Crystal	Symmetry	Case	Method	Remark	Result
sodium tin sulfide (Na4SnS4)	P-421c	-	r2SCAN meta-GGA	-	hole mass (harmonic mean over directions) 1.104 m_e
HfGeO4	Cmmm	+2% biaxial strain in the (001) plane	LAK	-	hole mass (harmonic mean over directions) 1.826 m_e; energy relative to the unstrained cell 9.218 meV/atom; mean in-plane stress, positive in tension 7.577 GPa
calcium titanium oxide (CaTiO3)	Pm-3m	on the lattice of PbTiO3	r2SCAN meta-GGA	doubtful	hole mass (harmonic mean over directions) 1.209 m_e
Ga6N5P	P-6m2	-	PBE+D3	doubtful: the gap is so narrow that the bands may be inverted	hole mass (harmonic mean over directions) 0.308 m_e
lead zirconium tin oxide (Pb2ZrSnO6)	P4mm	-	r2SCAN meta-GGA	-	hole mass (harmonic mean over directions) 0.697 m_e
Ga7PAs6	R3	-	PBEsol+D3(BJ)	-	hole mass (harmonic mean over directions) 0.088 m_e
ordered Hf0.25Ti0.75O2	C2/m	-1.5% uniaxial strain along [010]	DFT (PBE)	-	hole mass (harmonic mean over directions) 3.015 m_e
ordered Sn0.5Si0.5O2	C2	-	DFT-LDA	-	hole mass (harmonic mean over directions) 1.958 m_e
CuAu-ordered Al0.5In0.5As	-	+0.8% uniaxial strain along [110]	DFT (PBEsol)	-	hole mass (harmonic mean over directions) 0.106 m_e; energy relative to the unstrained cell 0.294 meV/atom; uniaxial stress, positive in tension 0.479 GPa
B1 RbI	-	-	rSCAN	-	hole mass (harmonic mean over directions) 1.199 m_e
lead tin titanium oxide (Pb3SnTi2O9)	Pmm2	+1.2% biaxial strain in the (010) plane	DFT (PBE)	doubtful	hole mass (harmonic mean over directions) 0.696 m_e
ZnTeO4	Pnma	-	DFT (PBE)	-	hole mass (harmonic mean over directions) 2.119 m_e
ordered Sn0.25Ge0.25Si0.5O2	Pmmm	-	DFT (PBEsol)	-	hole mass (harmonic mean over directions) 1.397 m_e; shear modulus (Hill average) 136.9 GPa; Young's modulus (Hill average) 346.0 GPa; Poisson's ratio (Hill average) 0.263; longitudinal speed of sound in a polycrystal 8.777 km/s
zinc gallium aluminum selenide (ZnGaAlSe4)	I-4	-	DFT-LDA	-	hole mass (harmonic mean over directions) 0.319 m_e; shear modulus (Hill average) 28.63 GPa; Young's modulus (Hill average) 71.52 GPa; elastic constant C11 69.24 GPa; elastic constant C12 33.33 GPa
TiSi3C4	P3m1	-	DFT-LDA	-	hole mass (harmonic mean over directions) 0.728 m_e
ordered In0.25Al0.75P0.5Sb0.5	R3m	-	r2SCAN meta-GGA	-	hole mass (harmonic mean over directions) 0.249 m_e